According to DFT-PBE, ordered Mg<sub>0.5</sub>Zn<sub>0.5</sub>O (#31) has an E − E(Cm ordering) of 1.187 meV atom⁻¹. According to Stillinger-Weber (force field), ordered CdS<sub>0.5</sub>Se<sub>0.5</sub> (#26) has an E − E(Cm ordering) of -2.083 meV atom⁻¹. According to PET-MAD-S 1.6 (machine-learned potential), WMoN2 (P-3m1) (remark: doubtful: the cells may differ in a second way, such as a distortion that only some of them made, so their differences needn't come from the stated change) has an E − E(Cm ordering) of 41.49 meV atom⁻¹. At the PBE+D3 level, ordered GaP<sub>0.25</sub>As<sub>0.5</sub>Sb<sub>0.25</sub> (#1) (P1 ordering, 60% unlike pairs) (remark: doubtful: it includes the strain energy of another functional's geometry) shows an E − E(Cm ordering) of -0.494 meV atom⁻¹.